Calculated properties

Formula, System, Theory, Remark, "Surface energy (mean of both faces, relative to the crystal and free NH3 at 0 K) [J/m²]", Formation energy relative to monoclinic P21/c bulk and gas-phase NH3 at 0 K [meV per cation], Total energy of the corresponding bulk phase relative to the bulk m-phase (P21/c) [meV per cation]
freestanding (100)-oriented tetragonal Hf0.5Zr0.5O2 (P42/nmc) thin film with a thickness of 8 cation layers, "indexing cell: 3.6 × 3.6 × 5.2 Å, cation order: alternating Hf/Zr planes, NH3 coverage: 3 per 37 Å² cell on each face", r2SCAN on r2SCAN+rVV10 geometries, not checked against measurements, 0.30, 200.4, 113.7